Na2TiWO6 in R3, -1% uniaxial strain along [11-20] by GLLB-SC -> calculated band gap 3.99 eV